Q: What does r²SCAN+rVV10 give for AuLiI2 [I-42m]?
A: The magnetic moment per atom is 0.0 Bohr magnetons per atom.

Task: estimate the G0W0 from r²SCAN (with r²SCAN's spin-orbit coupling added) result for rock salt KI.
Answer: calculated spin-orbit-corrected G0W0 minimum direct gap 6.27 eV and calculated energy of the minimum direct gap above Eg in G₀W₀ with SO coupling 0.00 eV

Q: What does a relaxation time of 10 fs in r²SCAN with spin-orbit coupling give for K2CsSb [Fm-3m] (temperature: 600, doping: 21)?
A: The power factor S²σ at optimal electron doping at 600 K for a relaxation time of 10 fs is 27.5 μW/(cm K²) and the (S²σ)_max for hole doping (CRTA, τ = 10 fs, T = 600 K) is 40.9 μW/(cm K²).

Q: What does r²SCAN give for Y2Ge2NH [R3m]?
A: The magnetic moment per atom is 0.0 Bohr magnetons per atom.

Task: estimate the RPBE result for CuBa [P6_3/mmc] (compare: mixture).
Answer: V0 (RPBE) 38.28 Å3/atom and RPBE formation energy -0.097 eV atom⁻¹

Q: What does HSE give for Na4O5N2 [Fmmm]?
A: The calculated lowest direct bandgap is 2.42 eV.

Q: What does HSE give for BiSrRb [P4/nmm]?
A: The calculated band-gap energy is 1.3 eV.

Q: What does r²SCAN give for ScTe [P6_3/mmc]?
A: The intraband plasma energy at the r2SCAN level is 2.30 eV, the 300 K resistivity of 8-nm-wide square nanowires calculated with the r²SCAN functional is 92.9 micro-ohm cm, the ρph(77 K) from Ziman's formula with r2SCAN is 13.95 micro-ohm cm, the phonon-limited (1/ρ)(dρ/dT) at T = 300 K from r2SCAN is 0.36 % per K, the Drude momentum relaxation time at T = 300 K calculated with r²SCAN is 11.3 fs and the resistivity anisotropy ρ_max/ρ_min (r2SCAN) is 1.96.

Task: estimate the vdW-DF-cx result for TaSeS [P3m1].
Answer: cell volume per atom 20 Å3/atom

Task: estimate the r²SCAN result for Pt5SiH2 [P4/mmm].
Answer: cell volume per atom 13 Å3/atom

Task: estimate the G0W0 with the Wannier-Mott model (from r²SCAN) result for AlInHgS4 [I-4] (remark: with the binding by the Wannier-Mott model).
Answer: calculated optical band gap (G0W0-BSE) 2.89 eV

Task: estimate the r²SCAN+rVV10 result for In10MoS2 [P3m1].
Answer: cell volume per atom 24 Å3/atom